Computed values

DFT-PBEsol predicts that Li2TaNbO6 [R3, #146] has a lattice parameter along the a axis of 5.134 Å and a cell parameter along the c axis of 13.79 Å.
DFT-PBEsol gives GeSi2 [P-3m1, #164] a lattice parameter along the a axis of 3.904 Å, a cell parameter along the c axis of 9.541 Å, a volumetric mass density of 3.396 g/cm³, a mean nearest-neighbour distance of 2.366 Å and a smallest separation between two non-hydrogen atoms of 2.352 Å.
DFT-PBEsol predicts that Hf2NbN3 [Immm, #71] has a lattice parameter along the a axis of 3.151 Å, a b-axis lattice constant of 4.439 Å, a cell parameter along the c axis of 9.489 Å, a volumetric mass density of 12.31 g/cm³, a mean nearest-neighbour distance of 2.211 Å and a minimum interatomic distance of 2.201 Å.
DFT-PBE predicts that Ag-site Cd in AgCuS [Pnma, #62] (1 in 8) has a lattice parameter along the a axis of 8.762 Å, a b-axis lattice constant of 3.975 Å, a cell parameter along the c axis of 6.704 Å, a ⟨d⟩ from the doped site to its 2 NNs of 2.665 Å and a lattice volume change on a per-atom basis of 4.745 %.